{"formula": "the gas-phase reaction Nb(NEtMe)5 → Nb(NEtMe)4 + NEtMe", "xc": "r2SCAN-D4//PBE0-D3(BJ)", "remark": "not checked against measurements", "enthalpy of bond dissociation at 298 K [kJ mol⁻¹]": 207.4}
{"formula": "reaction Hf(N(CH3)2)(NH3)* → Hf(HN(CH3)2)(NH2)* on Hf/N-terminated HfN(100)", "xc": "RPBE//rev-vdW-DF2", "remark": "the program warned about an electronic state; further bonds break past the saddle", "barrier height from the adsorbed reactant to the transition state [eV]": 1.11}
{"formula": "Si0.5Ge0.5(100)-(2×1), with one H on each dimer atom", "case": "etch step H(g) → H (on the site's own Si), with the surface's Ge-Si parted (the first reaction of H• near the Si-Ge dimer bond of (*Ge)2(*GeH)SiH), Si site with initial d(Si–H) = 1.49 Å and d(Si–Ge) = 2.38, 2.39, 2.44 Å, 1.22 nm² supercell", "xc": "r2SCAN+rVV10", "remark": "this method missed its lab check on barriers; another bond may react more easily; no saddle was found; one random arrangement of the alloy; semilocal DFT tends to lower or remove radicals' barriers", "activation energy from the initial state [eV]": 0.00}
{"formula": "(CH3)3CN adlayer on the W(110) surface", "case": "supercell area of 1.14 nm²", "xc": "rev-vdW-DF2", "remark": "not checked against measurements", "Ē_f per adsorbate (θ = 0.9 nm⁻², zero of energy: CH4(g), NH3(g), H2(g)) [eV]": 0.54, "Ē_f per adsorbate (θ = 1.8 nm⁻², zero of energy: CH4(g), NH3(g), H2(g)) [eV]": 0.55, "Ē_f per adsorbate (θ = 2.6 nm⁻², zero of energy: CH4(g), NH3(g), H2(g)) [eV]": 0.61, "Ē_f per adsorbate (θ = 3.5 nm⁻², zero of energy: CH4(g), NH3(g), H2(g)) [eV]": 0.70}